DFT results

At the r2SCAN meta-GGA level, tetragonal indium(II) oxide (No. 139) shows an electron effective mass for density of states calculations of 0.18 m0, a CB effective density of states at 300 K of 1.9e+18 cm⁻³, an energy offset of the second conduction band from the first of 3.69 eV, a hole eff. mass of 0.34 m0, a hole density-of-states effective mass of 1.4 m0 and a valence band effective density of states Nv at 300 K of 4.4e+19 cm⁻³.

At the r2SCAN meta-GGA level, tetragonal Ag₂BaGeS₄ (No. 121) shows an electron effective mass for density of states calculations of 0.24 m0, a CB effective density of states at 300 K of 3e+18 cm⁻³, an energy offset of the second conduction band from the first of 1.94 eV, a hole eff. mass of 0.59 m0, a hole density-of-states effective mass of 0.59 m0 and a valence band effective density of states Nv at 300 K of 1.1e+19 cm⁻³.

At the r2SCAN+rVV10 level, orthorhombic Zn₂CdMg₂Se₅ (No. 44) shows an electron effective mass for density of states calculations of 0.16 m0, a CB effective density of states at 300 K of 1.7e+18 cm⁻³, an energy offset of the second conduction band from the first of 1.53 eV, a hole eff. mass of 0.60 m0, a hole density-of-states effective mass of 1.4 m0 and a valence band effective density of states Nv at 300 K of 3.9e+19 cm⁻³.

According to r2SCAN+rVV10, rhombohedral ThPm₃Rb₃Se₈ (No. 166) has an electron effective mass for density of states calculations of 0.64 m0, a CB effective density of states at 300 K of 1.3e+19 cm⁻³, an energy offset of the second conduction band from the first of 0.15 eV, a hole eff. mass of 0.99 m0, a hole density-of-states effective mass of 2.1 m0 and a valence band effective density of states Nv at 300 K of 7.5e+19 cm⁻³.

At the r2SCAN meta-GGA level, monoclinic Hf₄Ca₃SrO₁₂ (No. 6) shows an electron effective mass for density of states calculations of 0.92 m0, a CB effective density of states at 300 K of 2.2e+19 cm⁻³, an energy offset of the second conduction band from the first of 0.10 eV, a hole eff. mass of 2.7 m0, a hole density-of-states effective mass of 3.8 m0 and a valence band effective density of states Nv at 300 K of 1.9e+20 cm⁻³.

At the r2SCAN+rVV10 level, trigonal SnMg₂Cl₆ (No. 162) shows an electron effective mass for density of states calculations of 3.7 m0, a CB effective density of states at 300 K of 1.8e+20 cm⁻³, an energy offset of the second conduction band from the first of 0.00 eV, a hole eff. mass of 1.0 m0, a hole density-of-states effective mass of 1.6 m0 and a valence band effective density of states Nv at 300 K of 5e+19 cm⁻³.

At the r2SCAN meta-GGA level, orthorhombic NaInSe₂O₆ (No. 62) shows an electron effective mass for density of states calculations of 1.0 m0, a CB effective density of states at 300 K of 2.5e+19 cm⁻³, an energy offset of the second conduction band from the first of 0.04 eV, a hole eff. mass of 3.6 m0, a hole density-of-states effective mass of 8.5 m0 and a valence band effective density of states Nv at 300 K of 6.3e+20 cm⁻³.

At the r2SCAN+rVV10 level, Cs2ZnBr4 (P21/m) shows an electron effective mass for density of states calculations of 0.39 m0, a CB effective density of states at 300 K of 6.1e+18 cm⁻³, an energy offset of the second conduction band from the first of 0.90 eV, a hole eff. mass of 1.2 m0, a hole density-of-states effective mass of 3.2 m0 and a valence band effective density of states Nv at 300 K of 1.4e+20 cm⁻³.

According to r2SCAN+rVV10, triclinic C₁₀H₆Cl₄GaNSe₂ (No. 2) has an electron effective mass for density of states calculations of 5.9 m0, a CB effective density of states at 300 K of 3.6e+20 cm⁻³, an energy offset of the second conduction band from the first of 0.18 eV, a hole eff. mass of 5.0 m0, a hole density-of-states effective mass of 5.6 m0 and a valence band effective density of states Nv at 300 K of 3.3e+20 cm⁻³.

According to r2SCAN+U, monoclinic SnCrO₄ (No. 12) has an electron effective mass for density of states calculations of 2.3 m0, a CB effective density of states at 300 K of 8.5e+19 cm⁻³, an energy distance to the next-lowest conduction band with the same spin orientation of 2.16 eV, an opposite-spin CB edge relative to the overall CB minimum of 2.06 eV, a hole eff. mass of 1.4 m0 and a hole density-of-states effective mass of 1.5 m0.

At the r2SCAN+U level, cubic Mn₃MgLi₂O₈ (No. 212) shows an electron effective mass for density of states calculations of 1.6 m0, a CB effective density of states at 300 K of 5.1e+19 cm⁻³, an energy distance to the next-lowest conduction band with the same spin orientation of 0.00 eV, an opposite-spin CB edge relative to the overall CB minimum of 0.52 eV, a hole eff. mass of 13 m0 and a hole density-of-states effective mass of 11 m0.

According to r2SCAN meta-GGA, orthorhombic KInTe₂O₆ (No. 62) has an electron effective mass for density of states calculations of 2.0 m0, a CB effective density of states at 300 K of 7.2e+19 cm⁻³, an energy offset of the second conduction band from the first of 0.00 eV, a hole eff. mass of 2.0 m0, a hole density-of-states effective mass of 3.2 m0 and a valence band effective density of states Nv at 300 K of 1.5e+20 cm⁻³.

At the r2SCAN+rVV10 level, orthorhombic B₃N₃H₃Br₃ (No. 62) shows an electron effective mass for density of states calculations of 2.6 m0, a CB effective density of states at 300 K of 1e+20 cm⁻³, an energy offset of the second conduction band from the first of 0.00 eV, a hole eff. mass of 3.3 m0, a hole density-of-states effective mass of 6.7 m0 and a valence band effective density of states Nv at 300 K of 4.3e+20 cm⁻³.

At the r2SCAN meta-GGA level, orthorhombic RuSr₃N₃ (No. 63) shows an electron effective mass for density of states calculations of 4.5 m0, a CB effective density of states at 300 K of 2.4e+20 cm⁻³, an energy distance to the next-lowest conduction band with the same spin orientation of 0.10 eV, a hole eff. mass of 1.4 m0, a hole density-of-states effective mass of 2.2 m0 and a valence band effective density of states Nv at 300 K of 8.2e+19 cm⁻³.

According to r2SCAN+rVV10, tetragonal PuCs₂O₅ (No. 123) has an electron effective mass for density of states calculations of 30 m0, a CB effective density of states at 300 K of 4.1e+21 cm⁻³, an energy offset of the second conduction band from the first of 0.80 eV, a hole eff. mass of 3.1 m0, a hole density-of-states effective mass of 5.2 m0 and a valence band effective density of states Nv at 300 K of 3e+20 cm⁻³.

According to r2SCAN meta-GGA, tetragonal Hg₂CaBaF₈ (No. 119) has an electron effective mass for density of states calculations of 0.56 m0, a CB effective density of states at 300 K of 1e+19 cm⁻³, an energy offset of the second conduction band from the first of 2.41 eV, a hole eff. mass of 6.4 m0, a hole density-of-states effective mass of 8.3 m0 and a valence band effective density of states Nv at 300 K of 6e+20 cm⁻³.

According to r2SCAN+rVV10, orthorhombic BeZnTe₂ (No. 31) has an electron effective mass for density of states calculations of 1.4 m0, a CB effective density of states at 300 K of 4e+19 cm⁻³, an energy offset of the second conduction band from the first of 0.00 eV, a hole eff. mass of 0.47 m0, a hole density-of-states effective mass of 0.65 m0 and a valence band effective density of states Nv at 300 K of 1.3e+19 cm⁻³.

At the r2SCAN+rVV10 level, orthorhombic Al₄BaSe₇ (No. 31) shows an electron effective mass for density of states calculations of 0.63 m0, a CB effective density of states at 300 K of 1.2e+19 cm⁻³, an energy offset of the second conduction band from the first of 0.41 eV, a hole eff. mass of 1.6 m0, a hole density-of-states effective mass of 3.0 m0 and a valence band effective density of states Nv at 300 K of 1.3e+20 cm⁻³.

At the r2SCAN+rVV10 level, triclinic C₁₄H₁₈N₂O (No. 2) shows an electron effective mass for density of states calculations of 9.7 m0, a CB effective density of states at 300 K of 7.6e+20 cm⁻³, an energy offset of the second conduction band from the first of 0.00 eV, a hole eff. mass of 4.6 m0, a hole density-of-states effective mass of 5.4 m0 and a valence band effective density of states Nv at 300 K of 3.2e+20 cm⁻³.

At the r2SCAN meta-GGA level, Mn2ZrS4 (P4122) shows an electron effective mass for density of states calculations of 0.24 m0, a CB effective density of states at 300 K of 3e+18 cm⁻³, an energy distance to the next-lowest conduction band with the same spin orientation of 0.49 eV, an opposite-spin CB edge relative to the overall CB minimum of 0.45 eV, a hole eff. mass of 1.1 m0 and a hole density-of-states effective mass of 0.74 m0.

According to r2SCAN+U, orthorhombic CoCu₂DyRa₂O₇ (No. 47) has an electron effective mass for density of states calculations of 1.8 m0, a CB effective density of states at 300 K of 5.9e+19 cm⁻³, an energy distance to the next-lowest conduction band with the same spin orientation of 0.01 eV, a hole eff. mass of 0.58 m0, a hole density-of-states effective mass of 2.9 m0 and a valence band effective density of states Nv at 300 K of 1.2e+20 cm⁻³.

At the r2SCAN meta-GGA level, tetragonal lithium metaborate (No. 122) shows an electron effective mass for density of states calculations of 0.54 m0, a CB effective density of states at 300 K of 9.9e+18 cm⁻³, an energy offset of the second conduction band from the first of 0.94 eV, a hole eff. mass of 1.9 m0, a hole density-of-states effective mass of 4.7 m0 and a valence band effective density of states Nv at 300 K of 2.5e+20 cm⁻³.

At the r2SCAN meta-GGA level, Na3Np2TaN6 (C2/m) shows an electron effective mass for density of states calculations of 1.7 m0, a CB effective density of states at 300 K of 5.4e+19 cm⁻³, an energy distance to the next-lowest conduction band with the same spin orientation of 0.18 eV, an opposite-spin CB edge relative to the overall CB minimum of 0.64 eV, a hole eff. mass of 3.7 m0 and a hole density-of-states effective mass of 4.6 m0.

At the r2SCAN+rVV10 level, monoclinic C₄H₄O₂N₂ (No. 14) shows an electron effective mass for density of states calculations of 5.5 m0, a CB effective density of states at 300 K of 3.3e+20 cm⁻³, an energy offset of the second conduction band from the first of 0.00 eV, a hole eff. mass of 3.6 m0, a hole density-of-states effective mass of 8.4 m0 and a valence band effective density of states Nv at 300 K of 6.1e+20 cm⁻³.